## MgZnBiSbN4 (space group I-4m2, no. 119)
MACE-MPA-0 (machine-learned potential) results
remark: doubtful: the cell and its end members may not have kept one structure
energy of mixing from Mg2BiSbN4 and Zn2BiSbN4 in the I-4m2 structure: -8.802 meV/atom